First-principles data

According to PBEsol, Hf2ZrTiN4 in Cm, No. 8 (remark: doubtful: it includes the strain energy of another functional's geometry) has a formation energy of -1.94 eV per atom. At the PBE level, RuCoNiAl3 in P3m1, No. 156 shows a formation energy of -0.65 eV per atom.